Crystal; Space group; System; Functional; Remark; Result; measured
orthorhombic ordered Nb₀.₅Ta₀.₅TiSi₂; Pmmm, No. 47; under 16 GPa pressure; LDA; -; density of electronic states g(E) within roughly 0.2 eV on either side of the Fermi level 0.502 states/eV per atom; -
B2 AlSc; Pm3̄m, No. 221; (001) biaxial strain, ε = +2.4%; r²SCAN; -; "density of electronic states g(E) within roughly 0.2 eV on either side of the Fermi level 0.394 states/eV per atom; mean Fermi velocity ⟨vF⟩ 4.940 10⁵ m/s; energy relative to the unstrained structure 4.798 meV/atom; average in-plane stress (σxx + σyy)/2 (tensile > 0) 1.762 GPa"; -
rhombohedral InHg; R3̄m, No. 166; (0001) biaxial strain, ε = -0.75%; PBEsol; -; "density of electronic states g(E) within roughly 0.2 eV on either side of the Fermi level 0.441 states/eV per atom; mean Fermi velocity ⟨vF⟩ 12.03 10⁵ m/s"; -
rocksalt lanthanum antimonide; -; under 0.5 GPa pressure; r²SCAN; -; density of electronic states g(E) within roughly 0.2 eV on either side of the Fermi level 0.078 states/eV per atom; -
A15 GaNb₃; -; -; SCAN; -; density of electronic states g(E) within roughly 0.2 eV on either side of the Fermi level 1.357 states/eV per atom; -
rhombohedral ordered InP₀.₅Sb₀.₅; R3m, No. 160; under 4 GPa pressure; PBE; doubtful; density of electronic states g(E) within roughly 0.2 eV on either side of the Fermi level 0.033 states/eV per atom; -
monoclinic ordered NiGe₀.₅Si₀.₅; P2₁/m, No. 11; -; PBE; -; density of electronic states g(E) within roughly 0.2 eV on either side of the Fermi level 0.316 states/eV per atom; -
monoclinic Pb₃Sb; Pm, No. 6; -; LDA; doubtful; density of electronic states g(E) within roughly 0.2 eV on either side of the Fermi level 0.484 states/eV per atom; -
tetragonal Sn₂AuCu₂In; I4mm, No. 107; -; WC; -; density of electronic states g(E) within roughly 0.2 eV on either side of the Fermi level 0.382 states/eV per atom; -
CaCoNiP2; I-4m2; +3.6% uniaxial strain along [001], other dimensions held; PBE; -; "density of electronic states g(E) within roughly 0.2 eV on either side of the Fermi level 0.703 states/eV per atom; near-EF spin polarization -34.30 %; max. atomic spin moment ms 0.667 μB"; -
L12 FePt₃; -; -; LDA; not the ground state; "density of electronic states g(E) within roughly 0.2 eV on either side of the Fermi level 1.254 states/eV per atom; mean Fermi velocity ⟨vF⟩ 2.755 10⁵ m/s; near-EF spin polarization -38.04 %; max. atomic spin moment ms 3.106 μB"; ordered moment 3.3 μB (for Fe)
hexagonal LiNiLa; P6̄2m, No. 189; -2.4% [0001] uniaxial strain; PBEsol; -; density of electronic states g(E) within roughly 0.2 eV on either side of the Fermi level 0.632 states/eV per atom; -
MoSSe; P3m1; on the lattice of HfSSe; r2SCAN+rVV10; doubtful; density of electronic states g(E) within roughly 0.2 eV on either side of the Fermi level 0.606 states/eV per atom; -
WTaS₄; -; two-dimensional structure; PW91; -; density of electronic states g(E) within roughly 0.2 eV on either side of the Fermi level 0.403 states/eV per atom; -
Ta2SiSe2; -; sheet; PBEsol; -; "density of electronic states g(E) within roughly 0.2 eV on either side of the Fermi level 0.330 states/eV per atom; average in-plane Young's modulus Y2D 119.5 N/m"; -
PdNi3Si4; Pm; +1.5% biaxial strain in the (001) plane; PBE; -; density of electronic states g(E) within roughly 0.2 eV on either side of the Fermi level 0.258 states/eV per atom; -